Simulation summary

Ga$_2$GeSe (No. 122) by HSE => theoretical minimum direct energy gap 1.28 eV